First-principles data

## hexagonal Sc2HfO (P63/mmc)
r2SCAN meta-GGA results
average volume per atom: 17.1 Å³/atom

## TaTi2 (Cmmm)
r2SCAN meta-GGA results
average volume per atom: 17.3 Å³/atom